Computed values

1. interstitial carbon close to the interface of SiO₂ with the (1-100) face of 4H-SiC, 0.6 Å inward from interface 2 in amorphous SiO₂, bonded to 1 O + 1 Si at q = +2 and to 3 Si at q = -2: r²SCAN (remark: one site in one model; the same calculation in HSE06 missed its lab check) defect level (+1/0) above E_V of 4H-SiC 0.42 eV